Relaxed structures from a DFT study of interstitial O near the interface of Hf0.5Zr0.5O2/SiO2 on Si(001)

They can include metastable forms and reference structures, such as a clean host or a free molecule. Learned potentials proposed many of the starting structures, and made any amorphous part.

A periodic cell (H4Hf17O131Si122Zr16), relaxed in r2SCAN:
290
Lattice="10.8885 0 0 0 10.8885 0 1.0861 -0.355 38.0228" pbc="T T T"
O 2.855 2.742 0.145
O 8.319 8.123 0.205
Si 4.03 3.872 0.29
Si 9.46 9.281 0.272
Si 1.594 1.744 0.424
Si 2.008 7.061 0.385
Si 4.109 9.399 0.418
Si 7.205 6.978 0.507
Si 7.511 1.813 0.581
Si 9.187 3.59 0.606
Si 0.246 8.162 1.546
Si 2.833 0.064 1.615
Si 8.487 0.035 1.722
Si 5.676 2.801 1.658
Si 3.032 5.477 1.729
Si 5.637 8.208 1.746
Si 8.317 5.396 1.804
Si 0.106 2.778 1.858
Si 4.277 1.392 2.978
Si 9.792 6.808 3.002
Si 1.537 9.544 3.001
Si 1.565 4.171 3.076
Si 4.349 6.817 3.134
Si 7.038 9.585 3.05
Si 9.79 1.308 3.199
Si 6.933 4.117 3.164
Si 5.635 0.041 4.386
Si 8.355 2.719 4.445
Si 2.934 2.751 4.378
Si 0.221 5.504 4.445
Si 2.919 8.203 4.39
Si 8.41 8.18 4.371
Si 0.265 -0.038 4.496
Si 5.653 5.481 4.539
Si 1.615 1.385 5.792
Si 6.988 1.375 5.785
Si 4.258 4.093 5.804
Si 9.74 4.104 5.778
Si 1.576 6.858 5.786
Si 7.066 6.85 5.809
Si 9.743 9.511 5.797
Si 4.292 9.556 5.766
Si 8.37 0.009 7.116
Si 0.222 2.741 7.135
Si 5.643 2.742 7.14
Si 2.919 5.485 7.137
Si 5.67 8.205 7.141
Si 2.959 0.031 7.163
Si 8.401 5.463 7.167
Si 0.213 8.172 7.166
Si 4.324 1.39 8.528
Si 9.725 1.373 8.478
Si 1.571 4.128 8.495
Si 7.006 4.095 8.499
Si 4.304 6.821 8.496
Si 9.753 6.82 8.541
Si 1.578 9.541 8.501
Si 7.037 9.559 8.508
Si 11.065 -0.009 9.832
Si 2.965 2.797 9.839
Si 5.704 0.036 9.874
Si 8.354 2.719 9.852
Si 5.659 5.458 9.866
Si 11.108 5.456 9.889
Si 2.96 8.194 9.859
Si 8.377 8.189 9.882
Si 1.572 1.391 11.075
Si 9.69 4.096 11.195
Si 1.596 6.835 11.221
Si 7 6.827 11.229
Si 4.365 9.545 11.204
Si 7.038 1.371 11.291
Si 4.328 4.115 11.276
Si 9.715 9.549 11.272
Si 2.981 0.1 12.404
Si 11.064 2.664 12.428
Si 2.976 5.527 12.605
Si 8.353 5.474 12.581
Si 5.691 8.189 12.641
Si 11.121 8.188 12.584
Si 8.339 -0.026 12.703
Si 5.69 2.74 12.664
Si 1.532 4.053 13.695
Si 1.684 9.622 13.748
Si 4.292 1.323 13.939
Si 9.798 1.336 13.934
Si 9.747 6.829 13.939
Si 7.029 4.13 14.035
Si 4.268 6.918 14.058
Si 7.011 9.495 14.164
Si 2.631 2.541 15.053
Si 10.955 5.194 15.074
Si 0.578 0.202 15.167
Si 8.745 2.981 15.197
Si 3.289 8.773 15.22
Si 5.869 5.768 15.326
Si 5.1 10.408 15.252
Si 8.253 7.86 15.465
O 1.581 1.415 15.615
O 9.863 4.095 15.686
O 7.073 6.778 15.77
H 0.868 5.816 16.151
O 3.056 3.404 16.366
O 8.189 2.208 16.525
O 11.215 10.257 16.562
H 5.373 -0.049 16.654
O 5.155 5.402 16.744
O 2.488 8.63 16.677
O 8.921 8.114 16.953
Si 1.295 9.358 17.527
Si 2.607 3.407 17.921
O 6.489 3.534 17.948
Si 7.889 2.722 18.03
O 10.052 5.928 17.977
O 1.086 3.997 18.081
Si 5.333 4.645 18.151
Si 9.794 7.515 18.194
O 11.23 8.26 18.232
O 2.71 1.894 18.455
O 9.246 3.495 18.51
O 3.836 4.211 18.636
Si 10.521 4.516 18.642
O 2.001 10.257 18.67
O 7.54 1.492 18.987
O 5.94 5.574 19.331
Si 2.107 0.787 19.445
O 9.007 7.727 19.624
O 0.598 1.323 19.784
O 6.734 10.086 19.995
O 10.738 4.773 20.219
Si 7.6 0.554 20.289
O 9.198 0.268 20.511
O 2.986 0.649 20.788
Si 6.371 5.198 20.85
Si 10.509 1.04 21.017
O 7.829 4.558 21.109
Si 9.227 8.014 21.214
Hf 6.026 8.802 21.3
O 5.281 4.152 21.483
O 6.366 6.673 21.542
O 10.414 8.996 21.489
O 7.11 1.241 21.657
O 3.276 5.77 21.709
Zr 9.73 4.498 21.836
O 10.097 2.4 21.891
O 4.163 8.246 21.912
O 7.889 8.58 22.039
O 9.379 6.628 22.102
O 11.363 0.359 22.231
O 2.806 3.174 22.17
Si 3.878 4.363 22.232
O 1.559 7.685 22.17
Si 3.035 7.199 22.408
O 5.525 10.219 22.605
Hf 3.01 1.062 22.719
Zr 0.683 9.239 23.088
O 11.288 4.814 23.189
O 2.627 9.977 23.268
Zr 7.59 6.677 23.375
Hf 6.586 0.881 23.538
O 4.819 1.849 23.556
O 1.565 1.877 23.812
Hf 10.393 1.577 23.879
O 3.838 4.566 23.899
O 6.452 5.038 23.856
O 8.398 2.111 23.982
O 8.851 4.938 23.969
O 9.713 10.413 24.027
O 3.345 7.202 24.081
O 5.878 7.629 24.121
Hf 1.83 3.855 24.24
Zr 4.438 9.225 24.155
O 11.489 7.866 24.706
Zr 10.425 6.069 24.782
O 10.92 -0.216 24.87
O 8.725 7.492 24.853
Hf 5.027 5.938 25.034
O 6.195 10.204 24.953
Zr 7.514 3.667 25.078
O 3.64 0.328 25.17
O 10.929 3.06 25.305
O 6.57 1.723 25.528
O 1.372 5.488 25.526
Zr 4.51 2.2 25.725
O 2.676 3.022 25.971
O 5.565 4.04 25.992
Hf 2.141 7.337 26.078
O 3.693 8.769 26.088
O 6.71 6.281 26.369
O 3.75 6.054 26.568
O 8.634 9.784 26.581
O 9.787 6.028 26.675
Zr 6.815 -0.222 26.813
Hf 8.298 7.605 26.848
O 1.419 0.773 26.973
O 7.984 3.757 27
O 1.259 9.122 26.977
Hf 10.502 10.422 27.025
Zr 3.016 10.48 26.984
O 9.907 1.458 27.164
Hf 0.889 2.722 27.191
O 4.722 0.916 27.396
O 6.53 8.818 27.631
Zr 6.488 4.938 27.958
O 1.866 6.858 28.119
O 9.963 7.97 28.119
O 7.272 1.161 28.247
O 10.379 3.935 28.273
O 2.212 3.749 28.398
Hf 8.867 2.528 28.497
O 4.879 3.689 28.531
Zr 3.345 5.453 28.56
O 8.021 6.197 28.617
Hf 9.95 5.873 28.826
O 5.193 6.422 28.92
O 2.765 9.684 28.994
O 10.588 10.332 29.023
Zr 0.846 8.491 29.105
Zr 5.588 1.899 29.266
O 0.868 1.868 29.478
O 7.274 3.48 29.496
Hf 5.766 8.338 29.466
O 5.401 10.473 29.715
O 3.707 1.496 29.962
O 11.056 6.922 30.224
Hf 2.327 2.955 30.286
O 9.222 1.877 30.393
O 2.877 5.096 30.457
O 7.366 8.198 30.472
Hf 3.614 10.362 30.616
Zr 10.877 0.505 30.75
O 9.528 4.675 30.814
O 4.425 8.476 30.996
O 0.89 9.359 31.025
O 5.818 2.516 31.337
Zr 7.892 3.251 31.514
O 1.962 0.863 31.715
O 1.025 3.679 31.742
Si 10.554 4.505 32.041
Si 7.693 8.419 32.037
O 3.475 3.363 32.162
O 7.065 4.971 32.171
O 9.156 7.866 32.31
Hf 11.145 7.859 32.26
O 2.382 7.215 32.351
O 7.451 9.973 32.391
O 9.861 0.144 32.455
Si 4.814 2.604 32.617
Zr 2.495 5.176 32.567
O 11.201 5.81 32.728
O 7.753 1.719 32.765
O 3.216 9.841 32.797
O 6.491 7.618 32.878
O 4.268 1.119 33.01
Si 8.365 0.261 33.053
Si 2.757 0.476 33.103
O 4.723 5.957 33.061
Hf 4.049 7.955 33.051
O 9.736 3.596 33.154
Si 6.369 5.963 33.204
O 5.421 3.338 33.943
O 11.192 8.726 34.038
O 1.928 0.776 34.421
O 2.416 5.222 34.53
O 7.18 5.846 34.614
O 8.193 0.059 34.668
Si 9.965 3.44 34.814
O 3.399 7.639 34.914
O 11.492 2.884 35.151
O 8.775 2.507 35.347
O 9.253 7.473 35.344
O 3.464 2.569 35.423
O 9.627 4.914 35.373
Si 1.942 1.966 35.536
Si 5.091 2.829 35.474
Si 2.432 6.48 35.549
Si 10.745 8.153 35.47
O 6.171 1.601 35.638
Si 8.482 6.066 35.574
Si 7.779 1.258 35.67
O 11.813 6.999 35.851
O 5.422 3.845 36.708
O 10.797 9.249 36.698
O 1.856 1.285 37.005
O 2.873 5.907 37.006
O 7.868 6.001 37.076
O 8.138 0.802 37.167
H 5.844 9.612 37.229
H 10.758 3.657 37.299
O 4.112 7.907 37.968

A periodic cell (H4Hf17O131Si122Zr16), relaxed in r2SCAN:
290
Lattice="10.8885 0 0 0 10.8885 0 1.0861 -0.355 38.0228" pbc="T T T"
O 2.865 2.73 0.138
O 8.338 8.118 0.212
Si 4.039 3.86 0.296
Si 9.478 9.278 0.281
Si 1.606 1.726 0.402
Si 2.03 7.059 0.381
Si 4.131 9.398 0.429
Si 7.225 6.972 0.51
Si 7.52 1.801 0.576
Si 9.194 3.577 0.604
Si 0.262 8.149 1.547
Si 2.844 0.056 1.616
Si 8.494 0.024 1.725
Si 5.685 2.785 1.658
Si 3.039 5.465 1.729
Si 0.117 2.758 1.844
Si 8.329 5.383 1.805
Si 5.652 8.194 1.752
Si 4.285 1.379 2.982
Si 9.805 6.793 3.003
Si 1.549 9.531 3.002
Si 1.571 4.152 3.07
Si 4.358 6.803 3.135
Si 7.049 9.571 3.056
Si 9.8 1.296 3.197
Si 6.942 4.102 3.165
Si 5.641 0.024 4.39
Si 2.94 2.737 4.38
Si 8.363 2.703 4.447
Si 0.228 5.483 4.446
Si 2.927 8.187 4.392
Si 8.42 8.163 4.375
Si 5.66 5.464 4.54
Si 0.271 10.834 4.496
Si 1.619 1.368 5.793
Si 6.994 1.358 5.788
Si 4.263 4.077 5.807
Si 9.746 4.087 5.783
Si 1.582 6.84 5.787
Si 7.072 6.833 5.811
Si 4.298 9.539 5.771
Si 9.749 9.494 5.8
Si 8.373 -0.011 7.12
Si 0.225 2.721 7.139
Si 5.647 2.724 7.144
Si 2.922 5.465 7.142
Si 5.674 8.185 7.145
Si 2.962 0.012 7.166
Si 8.403 5.444 7.171
Si 0.217 8.152 7.168
Si 4.324 1.373 8.531
Si 9.727 1.352 8.484
Si 1.573 4.107 8.5
Si 7.008 4.075 8.505
Si 4.306 6.801 8.5
Si 9.755 6.8 8.545
Si 1.58 9.521 8.506
Si 7.04 9.538 8.513
Si 11.064 -0.032 9.839
Si 2.963 2.774 9.848
Si 5.704 0.017 9.875
Si 8.355 2.697 9.859
Si 5.657 5.436 9.871
Si 11.106 5.432 9.893
Si 2.959 8.17 9.863
Si 8.377 8.165 9.889
Si 1.567 1.37 11.085
Si 9.69 4.072 11.206
Si 1.592 6.809 11.226
Si 6.999 6.801 11.236
Si 4.362 9.526 11.202
Si 7.036 1.349 11.297
Si 4.326 4.093 11.285
Si 9.715 9.524 11.28
Si 2.974 0.072 12.408
Si 11.061 2.642 12.446
Si 8.345 5.441 12.594
Si 2.969 5.501 12.615
Si 5.687 8.172 12.636
Si 11.116 8.157 12.593
Si 8.336 -0.051 12.708
Si 5.687 2.717 12.672
Si 1.53 4.027 13.721
Si 1.678 9.592 13.754
Si 4.287 1.295 13.938
Si 9.787 1.31 13.947
Si 9.737 6.797 13.95
Si 4.262 6.907 14.05
Si 7.023 4.098 14.057
Si 7.006 9.469 14.165
Si 2.629 2.5 15.067
Si 10.94 5.162 15.092
Si 0.566 0.167 15.171
Si 8.732 2.939 15.233
Si 3.289 8.757 15.228
Si 5.853 5.754 15.317
Si 5.1 10.387 15.253
Si 8.241 7.835 15.471
O 1.575 1.374 15.619
O 9.852 4.06 15.709
O 7.061 6.753 15.784
H 0.851 5.795 16.164
O 3.065 3.32 16.401
O 8.19 2.156 16.567
O 11.205 10.227 16.569
H 5.373 -0.068 16.654
O 5.091 5.401 16.714
O 2.498 8.629 16.692
O 8.911 8.107 16.955
Si 1.292 9.341 17.538
Si 2.577 3.373 17.944
O 6.458 3.54 17.871
O 1.051 3.966 18.043
O 10.014 5.913 17.97
Si 7.843 2.716 18.051
Si 5.293 4.636 18.113
Si 9.787 7.505 18.192
O 11.235 8.225 18.226
O 9.206 3.487 18.527
O 2.655 1.889 18.554
O 3.808 4.201 18.635
Si 10.495 4.499 18.624
O 1.971 10.245 18.695
O 7.423 1.561 19.077
O 5.928 5.565 19.278
Si 2.054 0.752 19.513
O 9.02 7.752 19.627
O 11.433 1.256 19.876
O 6.624 10.114 20.038
O 10.758 4.762 20.188
Si 7.506 0.57 20.345
O 9.105 0.248 20.478
Si 6.356 5.197 20.795
O 2.926 0.588 20.859
Si 10.384 1.02 21.06
O 7.813 4.578 21.085
Si 9.21 8 21.225
Hf 5.99 8.794 21.344
O 5.278 4.148 21.436
O 6.318 6.664 21.501
O 10.369 8.982 21.597
O 3.269 5.769 21.732
O 7.083 1.197 21.763
Zr 9.733 4.478 21.797
O 10.011 2.411 21.889
O 4.127 8.256 21.905
O 7.862 8.549 22.041
O 9.353 6.588 22.061
O 2.838 3.156 22.152
Si 3.894 4.357 22.211
O 1.542 7.691 22.192
O 11.088 0.315 22.344
Si 3.015 7.203 22.417
O 5.516 10.187 22.707
Hf 3.087 1.051 22.771
O 11.316 4.83 23.126
Zr 0.684 9.24 23.159
Zr 7.575 6.578 23.306
O 2.596 9.973 23.303
O 4.854 1.857 23.559
Hf 6.595 0.808 23.669
O 1.596 1.875 23.778
Hf 10.435 1.61 23.947
O 3.863 4.545 23.886
O 8.862 4.799 23.909
O 6.442 4.985 23.867
O 8.407 1.932 24.087
O 3.333 7.212 24.098
O 5.877 7.599 24.084
Hf 1.841 3.874 24.188
Zr 4.432 9.2 24.213
O 11.446 7.833 24.712
O 10.714 -0.149 24.774
Zr 10.421 5.975 24.765
O 8.737 7.306 24.768
Hf 5.012 5.933 25.029
Zr 7.494 3.599 25.072
O 6.096 10.183 25.139
O 3.595 0.361 25.152
O 10.96 3.172 25.261
O 1.409 5.503 25.489
O 6.485 1.756 25.562
Zr 4.458 2.267 25.674
O 2.647 3.096 25.959
O 5.543 4.06 26.021
O 8.839 9.374 26.01
Hf 2.108 7.356 26.072
O 3.684 8.799 26.146
O 6.672 6.281 26.34
O 3.745 6.089 26.573
O 9.831 5.981 26.684
Hf 8.323 7.478 26.788
O 8.44 10.559 26.762
Hf 10.501 10.573 26.816
O 1.404 0.87 26.928
O 1.208 9.173 26.921
O 7.978 3.788 26.97
Zr 2.927 10.528 26.97
Zr 6.397 -0.221 27.109
O 9.976 1.637 27.143
Hf 0.881 2.826 27.192
O 4.596 1.058 27.394
O 6.774 8.723 27.641
Zr 6.462 4.968 27.922
O 1.82 6.91 28.104
O 9.879 7.919 28.176
O 7.18 1.269 28.286
O 10.372 3.982 28.325
O 2.218 3.788 28.426
Hf 8.853 2.57 28.469
O 4.833 3.779 28.546
Zr 3.287 5.517 28.564
O 7.976 6.182 28.612
Hf 9.921 5.898 28.897
O 5.174 6.415 28.904
O 10.548 10.394 28.914
O 2.614 9.772 29.001
Zr 11.609 8.559 29.059
O 5.338 10.267 29.222
Zr 5.582 2.112 29.269
Hf 5.902 8.23 29.421
O 0.903 1.895 29.459
O 7.266 3.574 29.492
O 3.805 1.487 30.015
O 11.063 6.948 30.246
Hf 2.349 2.948 30.308
O 9.214 1.933 30.362
O 2.919 5.109 30.47
O 7.457 8.182 30.514
Hf 3.678 10.332 30.494
Zr 10.861 0.519 30.669
O 9.534 4.73 30.847
O 4.563 8.536 30.962
O 11.664 9.398 30.995
O 5.836 2.595 31.344
Zr 7.917 3.301 31.515
O 1.973 0.9 31.651
O 1.042 3.718 31.718
Si 10.579 4.54 32.055
Si 7.725 8.452 32.075
O 3.478 3.376 32.189
O 7.095 5.022 32.174
O 2.424 7.259 32.309
Hf 11.159 7.894 32.259
O 9.871 0.203 32.415
O 9.177 7.901 32.4
O 7.461 10.02 32.364
Si 4.83 2.634 32.631
Zr 2.521 5.215 32.554
O 11.238 5.839 32.743
O 3.235 9.867 32.68
O 7.757 1.762 32.754
O 6.509 7.666 32.912
Si 8.386 0.306 33.027
Si 2.782 0.501 33.023
O 4.303 1.136 32.992
O 4.75 5.994 33.044
Hf 4.084 7.995 33.028
O 9.767 3.615 33.155
Si 6.395 6.003 33.215
O 5.444 3.366 33.952
O 11.24 8.752 34.047
O 1.97 0.785 34.361
O 2.462 5.257 34.518
O 8.222 0.084 34.642
O 7.212 5.87 34.619
Si 9.998 3.447 34.815
O 3.436 7.678 34.889
O 11.523 2.879 35.139
O 8.803 2.52 35.347
O 3.491 2.568 35.415
O 9.663 4.923 35.374
O 9.297 7.482 35.355
Si 1.974 1.949 35.504
Si 5.114 2.836 35.476
Si 2.478 6.512 35.538
Si 10.785 8.172 35.473
O 6.199 1.611 35.629
Si 8.519 6.078 35.576
Si 7.806 1.268 35.66
O 11.862 7.026 35.855
O 5.44 3.844 36.718
O 10.82 9.259 36.71
O 1.887 1.257 36.971
O 2.923 5.924 36.988
O 7.898 6 37.075
O 8.161 0.798 37.154
H 5.871 9.612 37.242
H 10.763 3.642 37.295
O 4.131 7.912 37.976

A periodic cell (H4Hf17O131Si122Zr16), relaxed in r2SCAN:
290
Lattice="10.8885 0 0 0 10.8885 0 1.0861 -0.355 38.0228" pbc="T T T"
O 2.857 2.735 0.146
O 8.324 8.119 0.203
Si 4.036 3.86 0.292
Si 9.467 9.275 0.267
Si 1.597 1.734 0.42
Si 2.014 7.056 0.386
Si 4.113 9.395 0.422
Si 7.21 6.974 0.503
Si 7.516 1.802 0.574
Si 9.188 3.583 0.606
Si 0.249 8.155 1.546
Si 2.834 0.058 1.618
Si 8.491 0.026 1.72
Si 5.68 2.787 1.657
Si 3.036 5.468 1.727
Si 5.641 8.2 1.746
Si 8.318 5.388 1.803
Si 0.107 2.769 1.855
Si 4.277 1.384 2.981
Si 9.792 6.8 3.002
Si 1.537 9.537 3.003
Si 1.566 4.163 3.074
Si 4.35 6.81 3.134
Si 7.04 9.579 3.051
Si 9.79 1.301 3.199
Si 6.933 4.109 3.164
Si 5.635 0.033 4.388
Si 2.934 2.744 4.381
Si 8.355 2.711 4.446
Si 0.22 5.495 4.446
Si 2.918 8.195 4.391
Si 8.41 8.172 4.374
Si 5.652 5.473 4.54
Si 0.263 10.843 4.498
Si 1.612 1.379 5.794
Si 6.985 1.368 5.788
Si 4.255 4.088 5.807
Si 9.738 4.098 5.781
Si 7.064 6.843 5.811
Si 1.574 6.851 5.789
Si 4.29 9.549 5.769
Si 9.74 9.504 5.801
Si 8.366 0.002 7.121
Si 0.218 2.734 7.139
Si 5.64 2.736 7.144
Si 2.914 5.477 7.142
Si 5.666 8.197 7.145
Si 2.955 0.024 7.166
Si 8.397 5.456 7.17
Si 0.209 8.165 7.17
Si 4.317 1.386 8.531
Si 9.72 1.367 8.484
Si 1.565 4.121 8.501
Si 7.002 4.089 8.505
Si 4.298 6.815 8.5
Si 9.747 6.814 8.545
Si 1.573 9.535 8.506
Si 7.031 9.552 8.513
Si 11.058 -0.016 9.839
Si 2.957 2.79 9.847
Si 5.697 0.032 9.877
Si 8.349 2.713 9.86
Si 11.099 5.449 9.895
Si 5.651 5.451 9.872
Si 2.953 8.186 9.864
Si 8.37 8.182 9.889
Si 1.562 1.386 11.085
Si 9.683 4.091 11.207
Si 1.586 6.827 11.228
Si 6.992 6.82 11.236
Si 4.355 9.543 11.205
Si 7.029 1.366 11.298
Si 4.32 4.11 11.284
Si 9.707 9.543 11.28
Si 2.969 0.091 12.412
Si 11.058 2.661 12.445
Si 2.965 5.52 12.614
Si 8.339 5.464 12.595
Si 5.681 8.191 12.64
Si 11.111 8.179 12.593
Si 8.33 -0.032 12.71
Si 5.681 2.735 12.673
Si 1.527 4.047 13.72
Si 1.67 9.615 13.758
Si 4.281 1.315 13.943
Si 9.783 1.332 13.946
Si 9.733 6.821 13.95
Si 7.013 4.123 14.054
Si 4.253 6.927 14.052
Si 7 9.489 14.169
Si 2.625 2.524 15.072
Si 10.94 5.187 15.089
Si 0.56 0.193 15.177
Si 8.729 2.97 15.219
Si 3.277 8.776 15.233
Si 5.845 5.778 15.322
Si 5.092 10.405 15.257
Si 8.238 7.856 15.475
O 1.57 1.4 15.626
O 9.849 4.087 15.701
O 7.058 6.772 15.782
H 0.85 5.815 16.164
O 3.063 3.352 16.402
O 8.186 2.194 16.555
O 11.197 10.251 16.574
H 5.367 -0.049 16.658
O 5.086 5.443 16.727
O 2.483 8.644 16.696
O 8.903 8.119 16.964
Si 1.282 9.363 17.544
O 6.493 3.615 17.878
Si 7.857 2.755 18.039
Si 2.594 3.398 17.95
O 10.023 5.931 17.977
O 1.07 3.995 18.069
Si 5.306 4.684 18.127
Si 9.779 7.519 18.203
O 11.219 8.256 18.241
O 2.673 1.907 18.545
O 9.233 3.493 18.528
O 3.828 4.218 18.642
Si 10.509 4.521 18.639
O 1.971 10.267 18.695
O 7.405 1.584 19.032
O 5.923 5.619 19.299
Si 2.075 0.774 19.512
O 8.999 7.744 19.638
O 0.576 1.29 19.892
O 6.653 10.118 19.981
O 10.754 4.796 20.206
Si 7.519 0.585 20.285
O 9.122 0.289 20.411
O 2.958 0.605 20.848
Si 6.388 5.228 20.803
Si 10.382 1.053 21.042
O 7.843 4.588 21.052
Si 9.205 8.019 21.231
Hf 6.007 8.818 21.297
O 5.315 4.172 21.444
O 6.372 6.69 21.522
O 10.39 8.98 21.558
O 7.1 1.212 21.706
O 3.278 5.767 21.666
Zr 9.736 4.502 21.814
O 10.032 2.438 21.884
O 4.16 8.239 21.914
O 7.865 8.61 22.045
O 2.878 3.158 22.127
O 9.342 6.627 22.109
Si 3.913 4.374 22.188
O 1.562 7.694 22.153
O 11.017 0.301 22.335
Si 3.027 7.184 22.386
O 5.478 10.236 22.61
Hf 3.142 1.08 22.756
Zr 0.716 9.25 23.12
O 11.313 4.845 23.151
O 2.613 9.998 23.239
Zr 7.573 6.648 23.366
Hf 6.607 0.825 23.598
O 4.896 1.894 23.582
O 1.595 1.88 23.701
Hf 10.456 1.569 23.942
O 3.854 4.587 23.852
O 6.459 5.015 23.855
O 8.43 1.98 24.04
O 8.859 4.882 23.954
O 3.326 7.184 24.063
O 5.865 7.604 24.11
Zr 4.414 9.194 24.136
Hf 1.853 3.866 24.181
O 11.47 7.845 24.689
O 10.896 -0.202 24.772
Zr 10.422 6.038 24.768
O 8.705 7.463 24.851
Hf 5.012 5.918 25.023
O 6.064 10.176 24.996
O 3.592 0.374 25.131
Zr 7.506 3.619 25.066
O 11 3.103 25.26
O 6.545 1.723 25.546
O 1.377 5.485 25.506
Zr 4.508 2.195 25.746
O 8.54 -0.17 25.764
O 2.697 3.073 25.924
O 5.557 4.03 25.978
Hf 2.122 7.336 26.057
O 3.668 8.765 26.058
O 6.684 6.235 26.365
O 3.744 6.062 26.561
O 9.787 5.987 26.666
Zr 6.752 -0.207 26.847
O 8.742 9.63 26.757
Hf 10.611 10.614 26.797
Hf 8.275 7.451 26.856
O 1.235 9.158 26.929
O 1.513 0.864 27.005
O 7.981 3.738 26.977
Zr 3.025 10.468 26.969
O 10.022 1.602 27.159
Hf 0.931 2.812 27.183
O 4.768 0.847 27.375
O 6.545 8.775 27.628
Zr 6.457 4.882 27.957
O 1.847 6.892 28.093
O 9.886 7.879 28.194
O 7.319 1.15 28.258
O 10.406 3.972 28.294
O 2.255 3.783 28.399
Hf 8.891 2.553 28.492
O 4.89 3.614 28.514
Zr 3.318 5.516 28.567
O 7.995 6.118 28.615
Hf 9.942 5.872 28.901
O 5.194 6.395 28.914
O 10.603 10.374 28.907
Zr 11.653 8.54 29.045
O 2.759 9.687 28.96
Zr 5.621 1.87 29.293
O 0.894 1.907 29.481
O 7.283 3.476 29.498
Hf 5.79 8.316 29.457
O 5.415 10.452 29.696
O 3.73 1.481 29.952
O 11.098 6.93 30.235
Hf 2.364 2.961 30.288
O 9.239 1.898 30.38
O 2.91 5.106 30.463
O 7.387 8.177 30.468
Hf 3.608 10.342 30.588
Zr 10.882 0.502 30.672
O 9.543 4.695 30.832
O 4.43 8.466 30.977
O 11.759 9.377 30.973
O 5.837 2.503 31.343
Zr 7.913 3.251 31.518
O 1.979 0.859 31.687
O 1.052 3.698 31.737
Si 7.715 8.412 32.032
Si 10.579 4.515 32.053
O 3.497 3.362 32.162
O 7.076 4.967 32.167
Hf 11.17 7.871 32.237
O 9.178 7.858 32.303
O 9.883 0.137 32.403
O 2.399 7.222 32.351
O 7.473 9.968 32.379
Si 4.829 2.596 32.622
Zr 2.516 5.184 32.568
O 11.221 5.822 32.739
O 7.783 1.714 32.755
O 3.218 9.837 32.773
O 6.509 7.618 32.873
Si 8.402 0.254 33.03
O 4.277 1.113 33.011
Hf 4.068 7.962 33.044
Si 2.762 0.475 33.08
O 4.738 5.96 33.056
O 9.761 3.597 33.155
Si 6.384 5.964 33.201
O 5.439 3.331 33.944
O 11.204 8.732 34.026
O 1.935 0.776 34.4
O 2.442 5.221 34.531
O 8.238 0.057 34.65
O 7.197 5.844 34.608
Si 9.986 3.438 34.816
O 3.422 7.641 34.908
O 11.512 2.883 35.153
O 8.794 2.505 35.343
O 9.27 7.471 35.337
O 3.485 2.551 35.421
O 9.644 4.912 35.375
Si 1.959 1.954 35.527
Si 5.111 2.812 35.472
Si 2.453 6.483 35.544
Si 10.761 8.155 35.456
O 6.196 1.585 35.624
Si 8.498 6.065 35.57
Si 7.806 1.247 35.656
O 11.833 7.004 35.837
O 5.439 3.825 36.709
O 10.807 9.244 36.693
O 1.869 1.27 36.995
O 2.884 5.908 37.003
O 7.878 5.999 37.07
O 8.158 0.791 37.156
H 5.848 9.611 37.234
H 10.761 3.65 37.299
O 4.115 7.905 37.971
